Computed values

According to DFT (LDA), anduoite (RuAs₂) has an elastic Debye temperature of 477.1 K. According to DFT-PBE, Pb3Ge5 (Pm) has an elastic Debye temperature of 186.8 K.